Calculated properties

crystal  space group  experiment  functional  result
Bi2CaSrCs2  No. 115  -  r2SCAN+rVV10  net magnetization 0.00 μB per atom
RbNaO  P4/nmm  -  rev-vdW-DF2  net magnetization 0.00 μB per atom
Ir2BaAs2  No. 154  -  DFT-HSE06  calculated band gap 0.34 eV
InLiS2  No. 155  InLiS2 (orthorhombic, Pna21): density = 3.54 g/cm³  DFT-PBE  calculated density 2.64 g/cc; cohesive energy 3.38 eV per atom
Cs2YInCl6  Fm-3m  -  DFT-HSE06  calculated minimum direct band gap 4.14 eV
LuYMgHg  F-43m  -  DFT-r2SCAN  calculated band gap 0.00 eV
alpha-Gd2S3  -  -  DFT-HSE06  net magnetization 0.00 μB per atom
half-Heusler CoHfSb  -  -  DFT-PBE  calculated density 10.66 g/cc; E_hull (compound itself excluded from the hull) -254 meV/atom; cohesive energy 5.39 eV per atom
Hf2PbO6  No. 136  -  DFT-HSE06  calculated band gap 3.23 eV
OsFeTe4  No. 10  -  DFT-r2SCAN  B0 110 GPa
SrFe2O2S2  P-3m1  -  DFT-r2SCAN  net magnetization 0.00 μB per atom
PdAs2O6  No. 162  -  PBEsol+DMFT at 600 K  relative spectral weight of the magnetic ions at the poorer edge of that gap 58 %
MnNa6Te4  No. 186  -  DFT-r2SCAN  formation energy -1.04 eV per atom
MnCs2O3  No. 15  -  r2SCAN+U  maximum local magnetic moment 2.65 Bohr magnetons; net magnetization 0.00 T; energy change from FM to the most stable non-FM ordering -56.1 meV per magnetic atom
double perovskite ReCoBa2O6  -  -  r2SCAN+U  net magnetization 0.20 μB per atom
Bi2Li3O2F5  No. 36  -  DFT-r2SCAN  r2SCAN-calculated ε_inf 3.24